DFT results

r2SCAN run on tetragonal Ag1 Al1 S4 Si1 in I-4, #82 finished: NLO coefficient d_powder = 7.68 pm/V, maximum SHG coefficient d for parallel pump and harmonic polarizations = 10.5 pm/V, Miller's delta = 0.125 pm/V
HSE06 + SOC run on matlockite-type BiOI, electron transport finished: thermoelectric power (TEP) at 300 K with doping of 1e+18 per cubic centimetre = -448 μV K⁻¹, thermoelectric power (TEP) at 300 K with doping of 1e+19 per cubic centimetre = -250 μV K⁻¹, thermoelectric power (TEP) at 300 K with doping of 1e+20 per cubic centimetre = -71 μV K⁻¹